DFT results

BaGa2Sn3 [P6/mmm, No. 191]
functional: r2SCAN meta-GGA
reflectance at a wavelength of 450 nm: 74 %
reflectance at a wavelength of 550 nm: 77 %
reflectance at a wavelength of 633 nm: 78 %
reflectance at a wavelength of 650 nm: 78 %

Pd8Zn2P [P4/mmm, No. 123]
functional: r2SCAN meta-GGA
reflectance at a wavelength of 450 nm: 57 %
reflectance at a wavelength of 550 nm: 61 %
reflectance at a wavelength of 633 nm: 63 %
reflectance at a wavelength of 650 nm: 63 %

Hf4CS5 [C2/m, No. 12]
functional: r2SCAN meta-GGA
reflectance at a wavelength of 450 nm: 37 %
reflectance at a wavelength of 550 nm: 41 %
reflectance at a wavelength of 633 nm: 38 %
reflectance at a wavelength of 650 nm: 37 %

Zr3RuCu2 [P-3m1, No. 164]
functional: r2SCAN meta-GGA
reflectance at a wavelength of 450 nm: 48 %
reflectance at a wavelength of 550 nm: 51 %
reflectance at a wavelength of 633 nm: 58 %
reflectance at a wavelength of 650 nm: 60 %

Ti2CrGe2 [P4/mbm, No. 127]
functional: r2SCAN meta-GGA
reflectance at a wavelength of 450 nm: 53 %
reflectance at a wavelength of 550 nm: 52 %
reflectance at a wavelength of 633 nm: 51 %
reflectance at a wavelength of 650 nm: 50 %

Hf3B3C [Cmcm]
functional: r2SCAN meta-GGA
reflectance at a wavelength of 450 nm: 48 %
reflectance at a wavelength of 550 nm: 47 %
reflectance at a wavelength of 633 nm: 46 %
reflectance at a wavelength of 650 nm: 46 %

Sr2Ag4In3Al [P-4m2, No. 115]
functional: r2SCAN meta-GGA
reflectance at a wavelength of 450 nm: 57 %
reflectance at a wavelength of 550 nm: 76 %
reflectance at a wavelength of 633 nm: 78 %
reflectance at a wavelength of 650 nm: 78 %

SrCa2YPd [P4/mmm]
functional: r2SCAN meta-GGA
reflectance at a wavelength of 450 nm: 58 %
reflectance at a wavelength of 550 nm: 65 %
reflectance at a wavelength of 633 nm: 65 %
reflectance at a wavelength of 650 nm: 63 %

Ti2GaC [R3m, No. 160]
functional: r2SCAN meta-GGA
reflectance at a wavelength of 450 nm: 46 %
reflectance at a wavelength of 550 nm: 46 %
reflectance at a wavelength of 633 nm: 47 %
reflectance at a wavelength of 650 nm: 47 %

Sr2NiAgSn4 [Amm2]
functional: r2SCAN meta-GGA
reflectance at a wavelength of 450 nm: 46 %
reflectance at a wavelength of 550 nm: 44 %
reflectance at a wavelength of 633 nm: 43 %
reflectance at a wavelength of 650 nm: 43 %

SrLa2 [P-3m1]
functional: r2SCAN meta-GGA
reflectance at a wavelength of 450 nm: 60 %
reflectance at a wavelength of 550 nm: 62 %
reflectance at a wavelength of 633 nm: 63 %
reflectance at a wavelength of 650 nm: 63 %

CaAuGa [Imm2]
functional: r2SCAN meta-GGA
reflectance at a wavelength of 450 nm: 56 %
reflectance at a wavelength of 550 nm: 59 %
reflectance at a wavelength of 633 nm: 57 %
reflectance at a wavelength of 650 nm: 57 %

CuAg9 [Pmmm]
functional: r2SCAN meta-GGA
reflectance at a wavelength of 450 nm: 77 %
reflectance at a wavelength of 550 nm: 93 %
reflectance at a wavelength of 633 nm: 96 %
reflectance at a wavelength of 650 nm: 96 %

Ce4NbO10 [R-3m, No. 166]
functional: r2SCAN+U
reflectance at a wavelength of 450 nm: 30 %
reflectance at a wavelength of 550 nm: 23 %
reflectance at a wavelength of 633 nm: 21 %
reflectance at a wavelength of 650 nm: 21 %

Nb2Ni3Ga [Fmmm]
functional: r2SCAN meta-GGA
reflectance at a wavelength of 450 nm: 62 %
reflectance at a wavelength of 550 nm: 61 %
reflectance at a wavelength of 633 nm: 60 %
reflectance at a wavelength of 650 nm: 60 %

AcRu2Si2 [I4/mmm, No. 139]
functional: r2SCAN meta-GGA
reflectance at a wavelength of 450 nm: 39 %
reflectance at a wavelength of 550 nm: 47 %
reflectance at a wavelength of 633 nm: 44 %
reflectance at a wavelength of 650 nm: 43 %

FeAuAl2 [P4/mmm, No. 123]
functional: r2SCAN meta-GGA
reflectance at a wavelength of 450 nm: 49 %
reflectance at a wavelength of 550 nm: 48 %
reflectance at a wavelength of 633 nm: 56 %
reflectance at a wavelength of 650 nm: 55 %

YCoP [P63/mmc]
functional: r2SCAN meta-GGA
reflectance at a wavelength of 450 nm: 33 %
reflectance at a wavelength of 550 nm: 50 %
reflectance at a wavelength of 633 nm: 59 %
reflectance at a wavelength of 650 nm: 60 %

Y2Pt3CuSi4 [P-4m2, No. 115]
functional: r2SCAN meta-GGA
reflectance at a wavelength of 450 nm: 38 %
reflectance at a wavelength of 550 nm: 40 %
reflectance at a wavelength of 633 nm: 53 %
reflectance at a wavelength of 650 nm: 55 %

Nb12CuSn3 [Pmmm, No. 47]
functional: r2SCAN meta-GGA
reflectance at a wavelength of 450 nm: 55 %
reflectance at a wavelength of 550 nm: 57 %
reflectance at a wavelength of 633 nm: 62 %
reflectance at a wavelength of 650 nm: 62 %

Co2AlGe [P4/mmm]
functional: r2SCAN meta-GGA
reflectance at a wavelength of 450 nm: 46 %
reflectance at a wavelength of 550 nm: 43 %
reflectance at a wavelength of 633 nm: 39 %
reflectance at a wavelength of 650 nm: 39 %

NaPdPb [Fmmm, No. 69]
functional: r2SCAN meta-GGA
reflectance at a wavelength of 450 nm: 52 %
reflectance at a wavelength of 550 nm: 56 %
reflectance at a wavelength of 633 nm: 59 %
reflectance at a wavelength of 650 nm: 59 %

ScCuB4 [Pbam, No. 55]
functional: r2SCAN meta-GGA
reflectance at a wavelength of 450 nm: 41 %
reflectance at a wavelength of 550 nm: 39 %
reflectance at a wavelength of 633 nm: 44 %
reflectance at a wavelength of 650 nm: 45 %

Ca2Zn4Ga3Si [P-4m2, No. 115]
functional: r2SCAN meta-GGA
reflectance at a wavelength of 450 nm: 54 %
reflectance at a wavelength of 550 nm: 53 %
reflectance at a wavelength of 633 nm: 56 %
reflectance at a wavelength of 650 nm: 56 %

Sr2Pd4Ge3Sb [P-4m2, No. 115]
functional: r2SCAN meta-GGA
reflectance at a wavelength of 450 nm: 40 %
reflectance at a wavelength of 550 nm: 63 %
reflectance at a wavelength of 633 nm: 66 %
reflectance at a wavelength of 650 nm: 68 %

ScPdGe [P-62m]
functional: r2SCAN meta-GGA
reflectance at a wavelength of 450 nm: 45 %
reflectance at a wavelength of 550 nm: 45 %
reflectance at a wavelength of 633 nm: 49 %
reflectance at a wavelength of 650 nm: 48 %

Sr2Pd4Bi3 [Cmce, No. 64]
functional: r2SCAN meta-GGA
reflectance at a wavelength of 450 nm: 44 %
reflectance at a wavelength of 550 nm: 45 %
reflectance at a wavelength of 633 nm: 52 %
reflectance at a wavelength of 650 nm: 53 %

Pd3Cu7 [C2/m, No. 12]
functional: r2SCAN meta-GGA
reflectance at a wavelength of 450 nm: 55 %
reflectance at a wavelength of 550 nm: 62 %
reflectance at a wavelength of 633 nm: 66 %
reflectance at a wavelength of 650 nm: 66 %

Au3AlSn2 [Pm, No. 6]
functional: r2SCAN meta-GGA
reflectance at a wavelength of 450 nm: 75 %
reflectance at a wavelength of 550 nm: 78 %
reflectance at a wavelength of 633 nm: 78 %
reflectance at a wavelength of 650 nm: 78 %

Ti4CN2 [Cmcm, No. 63]
functional: r2SCAN meta-GGA
reflectance at a wavelength of 450 nm: 46 %
reflectance at a wavelength of 550 nm: 53 %
reflectance at a wavelength of 633 nm: 56 %
reflectance at a wavelength of 650 nm: 57 %

CeGdAs [I4/mmm, No. 139]
functional: r2SCAN meta-GGA
reflectance at a wavelength of 450 nm: 45 %
reflectance at a wavelength of 550 nm: 43 %
reflectance at a wavelength of 633 nm: 45 %
reflectance at a wavelength of 650 nm: 45 %

La2Rh4ZnGe3 [P-4m2, No. 115]
functional: r2SCAN meta-GGA
reflectance at a wavelength of 450 nm: 49 %
reflectance at a wavelength of 550 nm: 52 %
reflectance at a wavelength of 633 nm: 51 %
reflectance at a wavelength of 650 nm: 51 %